At the scalar-relativistic r2SCAN level, a pair of neutral Al and V atoms in vacuum (lowest state identified, negative values mean the vanadium end is negative) shows a μ(R = 1 Å) of 2.55 D, a μ(R = 1.1 Å) of 2.55 D, a μ(R = 1.2 Å) of 2.81 D, a μ(R = 1.3 Å) of 3.59 D, a μ(R = 1.4 Å) of 3.75 D and a μ(R = 1.5 Å) of 3.55 D. According to r2SCAN+rVV10, trimethyl(pyrrolidino)silane adsorbed on hydroxylated α-Al2O3(0001), with 15.3 bridging OH per nm² (molecularly adsorbed at 0.73 per nm²) (remark: not checked against measurements) has an adsorption energy (negative if bound) of -0.89 eV. At the binary-encounter-Bethe (BEB) theory on Hartree-Fock orbitals with an ωB97M-V threshold level, gaseous MoMe(CO)3 (name: tricarbonyl(methyl)molybdenum) (remark: not checked against measurements; Hartree-Fock's electronic state may differ from DFT's) shows an electron-impact TICS at 50 eV of 14.1 Å², an electron-impact TICS at 70 eV of 15.4 Å², an electron-impact TICS at 100 eV of 15.5 Å², an electron-impact TICS at 200 eV of 12.9 Å², an electron-impact TICS at 500 eV of 7.86 Å² and an electron-impact TICS at 1000 eV of 4.85 Å². At the RPBE//r2SCAN+rVV10 level, the reaction Br(g) → Br(surface) on Br/Si(100), coverage 8.5 Br nm⁻², adsorbed on the clean p(2×2) buckled-dimer reconstruction (in-plane supercell area: 1.18 nm2) (remark: r2SCAN+rVV10 missed its lab check on metals; a rebuilt layer, which a real surface needn't reach) shows an average reaction energy from zero to this coverage of -2.59 eV.